Simulation summary

| formula | symmetry | case | functional | remark | result |
|---|---|---|---|---|---|
| D03 V3Al(110) surface | - | 4.2 Å thick layer | r2SCAN | - | average distance from each atom to its closest neighbor 2.376 Å; distance between the top and bottom atomic planes of the slab 2.829 Å; minimum interatomic distance 2.290 Å |
| BaMnP2Se8(10-10) surface | P-3 | 10.5 Å thick layer | PBEsol | - | electron affinity χ 5.1 eV |
| Sc5Ga2Te | Fmmm | Zn substituting for Ga, 1 in 8 | AM05 | - | density of electronic states g(E) within roughly 0.4 eV on either side of the Fermi level 1.162 states/eV per atom |
| SrGaAlSe4 | P4/nbm | (101) surface, 9.6 Å film | PBEsol+D3 | - | computed band gap 2.0 eV |
| RbGeF2Cl | P2_1/m | neutral argon interstitial defect (Ar_i), 40-atom cell, μ_i = μ_i(pure element) | LDA | doubtful: it includes the strain energy of another functional's geometry | energy of formation 0.3 eV |
| Li2PbMnCl6 | R-3 | - | r2SCAN | - | average electron effective mass 1.15 m0 |
| U2Ru2Sn(100) surface | P4/mbm | 3.7 Å thick layer | PBEsol | - | density of electronic states g(E) within roughly 0.2 eV on either side of the Fermi level 3.237 states/eV per atom |
| MoIr3 | P6_3/mmc | palladium at the iridium position (PdIr), sublattice concentration 1/18 | r2SCAN | - | length of lattice vector a 5.505 Å; lattice parameter c 4.393 Å; mean dopant-site bond length (CN = 12) 2.746 Å; ΔV_atom/V_atom 0.170 % |